[DFT-LDA] WYO₄ (010) surface [C2/c], 5.5-Å-thick slab (remark: doubtful: it includes the strain energy of another functional's geometry): surface formation energy = 1.09 J/m2
[r2SCAN meta-GGA] Fr₂PoCl₄Br₂ (101) surface [I4/mmm], 12.4-Å-thick slab: surface formation energy = 0.07 J/m2
[vdW-DF] SnAgSc (112̄0) surface [P6̄m2], 7.0-Å-thick slab (remark: doubtful: it includes the strain energy of another functional's geometry): surface formation energy = 0.91 J/m2
[DFT (PBEsol)] CuTiB (001) surface [Cmcm], 6.0-Å-thick slab: surface formation energy = 3.11 J/m2
[MACE-MPA-0 (machine-learned potential)] RhYGe (110) surface [Pnma], 9.1-Å-thick slab (remark: doubtful: the cells may differ in a second way, such as a distortion that only some of them made, so their differences needn't come from the stated change): surface formation energy = 1.46 J/m2
[r2SCAN meta-GGA] NbSe₄ (100) surface [P4/mcc], 5.9-Å-thick slab (remark: doubtful: it includes the strain energy of another functional's geometry): surface formation energy = 0.04 J/m2
[HSE06 hybrid DFT] Mg2Ni3As [P63/mmc], (10-10) surface, 12.9 Å film (remark: doubtful: it includes the strain energy of another functional's geometry): surface formation energy = 1.47 J/m2
[MACE-MPA-0 (machine-learned potential)] AlCuNiCo (110) surface [F4̄3m], 4.0-Å-thick slab: surface formation energy = 1.80 J/m2
[PET-OMat-S (machine-learned potential)] RuWNb₂O₈ (010) surface [Cmmm], 3.4-Å-thick slab: surface formation energy = 0.76 J/m2
[vdW-DF2] YMnSiN [P4/nmm], (100) surface, 7.2 Å film (remark: doubtful: it includes the strain energy of another functional's geometry): surface formation energy = 1.49 J/m2
[WC] NiAs-type AlP [P63/mmc], (11-20) surface, 10.7 Å film (remark: doubtful: it includes the strain energy of another functional's geometry): surface formation energy = 1.03 J/m2
[r²SCAN+SOC] Ga₃BN₂P₂ (112̄0) surface [P3m1], 8.3-Å-thick slab (remark: doubtful: it includes the strain energy of another functional's geometry): surface formation energy = 0.46 J/m2